Formula	Symmetry	System	Theory	Remark	Result
Cr3Si-type AlMo3	-	W dopant on an Al site (WAl), 1 out of 8	HSEsol	-	density of states within about 0.4 eV of the Fermi energy 0.399 states/eV per atom
Sn2ZnIn2Mg	Ibam, no. 72	-	DFT-r2SCAN	-	density of states within about 0.4 eV of the Fermi energy 0.352 states/eV per atom
Au3Cd5	C2/c	Sn substituting for Cd (6-fold site), 1 in 20	r2SCAN+SOC	doubtful	density of states within about 0.4 eV of the Fermi energy 0.244 states/eV per atom
Pd9TaCdMg	I4/mmm, no. 139	-	DFT-r2SCAN	-	density of states within about 0.4 eV of the Fermi energy 0.646 states/eV per atom; alloy formation enthalpy from the P4/mmm parent compounds Mg2TaPd9 and Cd2TaPd9 2.638 meV per atom
Cs2NaWF6	Fm-3m	-	r2SCAN+SOC	doubtful: the average over energy may be far from the value at the Fermi level itself, and can even change the other way	density of states within about 0.4 eV of the Fermi energy 0.628 states/eV per atom
TaWSe2Te2	P3m1	neutral Se-on-Te antisite (site 4 of 4), 36-atom cell	HISS	-	density of states within about 0.4 eV of the Fermi energy 0.317 states/eV per atom
Al4CuRh3	Pmmm, no. 47	neutral missing Al atom (VAl) (next to 8 Rh), 32 atoms/cell	DFT (LDA)	-	density of states within about 0.4 eV of the Fermi energy 0.385 states/eV per atom
delafossite PdCoO2	R-3m	Pt substituting for Pd, 25% Pt	BLYP	-	density of states within about 0.4 eV of the Fermi energy 0.293 states/eV per atom
Cr	Pm-3n	Be substituting for Cr (12-fold site), 1 in 32	OFR2	-	density of states within about 0.4 eV of the Fermi energy 0.793 states/eV per atom
AuRuNb6	Pm-3, no. 200	Cu dopant on a Ru site (CuRu), 1 out of 4	DFT-r2SCAN	-	density of states within about 0.4 eV of the Fermi energy 0.873 states/eV per atom
Sn3TaS7Se	P3m1, no. 156	neutral Se on the Sn site (SeSn) (site 3 of 3), 36 atoms/cell	rev-vdW-DF2	-	density of states within about 0.4 eV of the Fermi energy 0.212 states/eV per atom
WMo4Al2	R3m, no. 160	-	DFT-r2SCAN	-	density of states within about 0.4 eV of the Fermi energy 0.758 states/eV per atom; alloy formation enthalpy from the R-3m parent compounds Al2W5 and Al2Mo5 -18.27 meV per atom
Ni2Fe2Mn	R-3m, no. 166	Ga dopant on a Fe site (GaFe), 1 out of 14	DFT-HSE06	-	density of states within about 0.4 eV of the Fermi energy 0.266 states/eV per atom; spin polarisation of the electronic states near the Fermi level -12.10 %; total magnetization of the cell 79.49 μB; highest spin moment of any atom 4.040 μB
Al2NbZr3C2	P3m1, no. 156	neutral Zr on the Nb site (ZrNb), 32 atoms/cell	DFT-PBEsol	-	density of states within about 0.4 eV of the Fermi energy 0.408 states/eV per atom
Y2RuNiGa4	Amm2	Ta substituting for Y (next to 10 Ga and 3 Ni), 1 in 8	DFT-HSE06	-	density of states within about 0.4 eV of the Fermi energy 0.456 states/eV per atom
MoTi5Se8	Pm, no. 6	middle pair	HSEsol	-	density of states within about 0.4 eV of the Fermi energy 0.374 states/eV per atom